Computed values

Calculations on trigonal ZrTi6Co3Pt18 (P-3m1) with DFT-PBE yield an a-axis lattice constant of 5.551 Å and a c-axis lattice parameter of 15.81 Å.

Calculations on monoclinic ordered Ga1.5Al0.5AsBi (Pm) (-2% (001) biaxial strain) with DFT-PBE yield an a-axis lattice constant of 7.302 Å, a lattice parameter b of 4.215 Å, a c-axis lattice parameter of 7.571 Å, a mass density of 6.051 g cm⁻³, an average nearest-neighbor distance of 2.557 Å and a shortest Al–X distance (X in the first shell) of 2.537 Å.